DFT results

* Al4CO4 (#36), uniaxial strain ε = +0.5% along [100]: DFT-PBEsol absorption edge at α = 10 μm⁻¹ 5.046 eV, reflectance (589 nm) 9.962 %, RI at 589 nm 1.922, extinction coefficient at 589 nm 0.000, RI at 193 nm 2.358, extinction coefficient at 193 nm 0.799; vs measured: unstrained Al4CO4 (orthorhombic): refractive index = 1.985 (at 589 nm, least principal value)
* Bi2InO4F (#12), +1.6% (001) biaxial strain, out-of-plane dimension fixed: DFT-r2SCAN absorption edge at α = 10 μm⁻¹ 3.721 eV, reflectance (589 nm) 17.66 %, RI at 589 nm 2.450, extinction coefficient at 589 nm 0.000, RI at 193 nm 2.361, extinction coefficient at 193 nm 1.521
* Zn3CrO6 (#146): OFR2 absorption edge at α = 10 μm⁻¹ 1.196 eV, reflectance (589 nm) 33.46 %, RI at 589 nm 3.025, extinction coefficient at 589 nm 1.408, RI at 193 nm 1.537, extinction coefficient at 193 nm 1.039
* Ge2SiN4 (#122), uniaxial strain ε = +2% along [001]: DFT-r2SCAN absorption edge at α = 10 μm⁻¹ 4.835 eV, reflectance (589 nm) 15.15 %, RI at 589 nm 2.275, extinction coefficient at 589 nm 0.000, RI at 193 nm 2.709, extinction coefficient at 193 nm 0.798
* InGa3AsSb3 (#38), with the lattice vectors of InAl3AsSb3: DFT-r2SCAN absorption edge at α = 10 μm⁻¹ 1.498 eV, reflectance (589 nm) 42.24 %, RI at 589 nm 4.150, RI at 193 nm 0.866, extinction coefficient at 193 nm 2.323
* Lu2Hf2O7 (#12): DFT-r2SCAN absorption edge at α = 10 μm⁻¹ 6.064 eV, reflectance (589 nm) 9.925 %, RI at 589 nm 1.920, extinction coefficient at 589 nm 0.000, RI at 193 nm 2.695, extinction coefficient at 193 nm 0.499
* GeCl3 (R-3): mBEEF absorption edge at α = 10 μm⁻¹ 4.106 eV, reflectance (589 nm) 7.517 %, RI at 589 nm 1.756, extinction coefficient at 589 nm 0.000, RI at 193 nm 1.964, extinction coefficient at 193 nm 0.341
* K2Al2Se3S (#6): TPSSh absorption edge at α = 10 μm⁻¹ 4.848 eV, reflectance (589 nm) 11.71 %, RI at 589 nm 2.041, extinction coefficient at 589 nm 0.000, RI at 193 nm 2.679, extinction coefficient at 193 nm 1.287